First-principles data

Mg3Ag4Zn (I4/mmm) / r2SCAN / volume 17.3 Å³ per atom
YbNi2Si2 (I4/mmm) / r2SCAN / plasma frequency 3.93 eV / rms Fermi velocity 2.75 ×10⁵ m/s / resistivity times mean free path 10.7 ×10⁻¹⁶ Ω m² / lowest plasma frequency 3.62 eV / highest plasma frequency 4.08 eV / resistivity times mean free path along best axis 9.36 ×10⁻¹⁶ Ω m²
FrRb2Au3 (P4/mmm) / r2SCAN with spin–orbit coupling / valence spin splitting 0.00 meV / valence spin splitting coefficient α 0.00 eV Å / conduction spin splitting 0.00 meV / conduction spin splitting coefficient α 0.00 eV Å
beta″-MgAl3 / r2SCAN / interband ε2 (3 eV) 7.4 / interband ε2 (5 eV) 1.4
ε-NbN / r2SCAN / states at the Fermi level 0.65 per eV per atom
LaY2Sn (Cmcm) / r2SCAN / log moment slope with log volume 1.39 / hydrostatic bulk modulus 48.5 GPa
InCSO3F3 (P-1) / r2SCAN+rVV10 / mean Bader basin volume (In) 32.4 Å³ / mean Bader basin volume (C) 3.3 Å³ / mean Bader basin volume (S) 4.8 Å³ / mean Bader basin volume (O) 16.7 Å³ / mean Bader basin volume (F) 15.8 Å³
Y2TaPt9 (P4/mmm) / r2SCAN / interband ε2 (3 eV) 23 / interband ε2 (5 eV) 10
LiRuTeO6 (P42nm) / r2SCAN / electron effective mass 1.60 electron masses
Rh2VAl (I4/mmm) / r2SCAN / plasma frequency 4.39 eV / rms Fermi velocity 4.74 ×10⁵ m/s / resistivity times mean free path 13.3 ×10⁻¹⁶ Ω m² / lowest plasma frequency 2.56 eV / highest plasma frequency 6.68 eV / resistivity times mean free path along best axis 6.71 ×10⁻¹⁶ Ω m²
CsRh(SeO4)2 (P-3) / r2SCAN with spin–orbit coupling / r2SCAN gap with the coupling 2.21 eV
CaAuZn2 (Cmcm) / r2SCAN / volume 20.2 Å³ per atom
Cu2Al2Te3S (C2) / HSE06 / calculated band gap 2.06 eV
LaPt3In3 (P63/m) / r2SCAN / formation energy -0.76 eV per atom
Ca2Pd6Bi (C2/m) / r2SCAN / field gradient Vzz (Ca) 1.13 ×10²¹ V/m² / field gradient's asymmetry (Ca) 0.10 / quadrupole coupling size (Ca) 1.12 MHz / highest NQR line (Ca) 0.239 MHz / field gradient Vzz (Bi) -27.1 ×10²¹ V/m² / field gradient's asymmetry (Bi) 0.42
PbReO4I (Pmn21) / r2SCAN shifted to the HSE06 gap / onset of direct absorption at 1 per μm 3.06 eV / calculated onset above band gap 0.01 eV / onset of direct absorption at 10 per μm 3.39 eV / direct absorption at 589 nm 0.00 per μm / efficiency of an ideal solar cell 0.5 μm thick by direct absorption 3.9 %
CaLa3Zn3 (Cmmm) / r2SCAN / states at the Fermi level 0.74 per eV per atom
BiFeIn2O6 (R3) / r2SCAN+U shifted to the HSE06 gap / onset of direct absorption at 1 per μm 2.98 eV / calculated onset above band gap 0.12 eV / onset of direct absorption at 10 per μm 3.04 eV / direct absorption at 589 nm 0.00 per μm / efficiency of an ideal solar cell 0.5 μm thick by direct absorption 4.7 %
Ba2DySbO6 (Fm-3m) / r2SCAN / formation energy -2.96 eV per atom
Na6Be2O5 (P42/mnm) / r2SCAN with spin–orbit coupling / valence spin splitting 0.00 meV / valence spin splitting coefficient α 0.00 eV Å / conduction spin splitting 0.00 meV / conduction spin splitting coefficient α 0.00 eV Å
CsBePuS3 (P21/m) / r2SCAN+rVV10 / energy above hull 60 meV/atom / cohesive energy 4.59 eV/atom / density 4.83 g/cm³ / formation energy with spin-orbit coupling -1.644 eV/atom
YPtSn4 (Cmcm) / r2SCAN / width of hyperbolic range 0.00 eV / mean interband ε2 from 800 to 2500 nm 41
CsAsSe2 (Pbca) / r2SCAN+rVV10 / band centre from the valence band top (filled shells, Se 4p) -2.13 eV
CaAu2Bi (Amm2) / r2SCAN / reflectance (450 nm) 59 % / reflectance (550 nm) 70 % / reflectance (633 nm) 65 % / reflectance (650 nm) 63 %